Calculated properties

Compound, Space group, System, Functional, Remark, "Franck–Condon energy E_FC in final charge state +3, from the ground-state geometry of initial charge state +2 [eV]", "HR factor, q = +3, starting at the q = +2 geometry", Effective harmonic phonon energy of the q = +3 potential energy curve in the +3/+2 configuration coordinate diagram [meV], "Franck–Condon energy E_FC in final charge state +2, from the ground-state geometry of initial charge state +3 [eV]", "HR factor, q = +2, starting at the q = +3 geometry", Effective harmonic phonon energy of the q = +2 potential energy curve in the +3/+2 configuration coordinate diagram [meV]
monoclinic HfO2, P21/c, "interstitial Hf, net spin 1 μB at charge +3 and 0 μB at charge +2", hybrid DFT (HSE06), such values missed their lab check, 0.84, 26, 24, 0.75, 24, 23